We ran DFT-r2SCAN on PtSr2Ge3 (Pmm2, #25) and found that its cell volume per atom is 24.8 Å³/atom.